DFT results

When Ba2O6TaZr (P4/mmm) (+2% axial strain along [100] at fixed cross-section) is calculated with DFT (PBE), the mean distance to the nearest neighbour is 2.251 Å, the shortest distance from O to its first shell of neighbours is 2.029 Å and the longest distance from O to its first shell of neighbours is 2.158 Å. When a two-dimensional crystal of Br6GdY (+1% in-plane biaxial strain) is calculated with HSE06 hybrid DFT, the electron affinity is 3.0 eV.